Within GW (G₀W₀@HSE06), Cu2MoO4 in C2/c is found to have a calculated VBM–CBM gap of 2.20 eV.